Computed values

* sphalerite-type cadmium(II) telluride, Y_Cd defect, charge +1, atom: Cd with 4 Te at 2.82 to 2.89 Å, 4.7 Å from the defect: r²SCAN ΔSCF (remark: such values missed their lab check, which had only other elements) Cd 3d XPS chemical shift relative to the defect-free host 0.30 eV, initial-state term of ΔEB(Cd 3d) (defective minus perfect crystal) 0.30 eV, final-state term of the Cd 3d CLS (referenced to the defect-free bulk) 0.00 eV